Computed values

Formula  Symmetry  Case  Method  Result
TaNbMoAl9  No. 42  point defect Fe_Al (next to 8 Al, 2 Nb and 2 Ta), 1 in 27  SevenNet-0 (machine-learned potential)  substitutional energy 0.3 eV
MgLaPd2Ga  No. 119  neutral point defect Ga_La, 25-atom cell  SCAN+rVV10  density of states within about 0.4 eV of the Fermi energy 0.467 states/eV per atom